{"compound": "InGaCl4", "space_group": "Pnna", "method": "r2SCAN+rVV10", "calculated Kane energy parameter of the lowest vertical band-to-band transition [eV]": 0.00}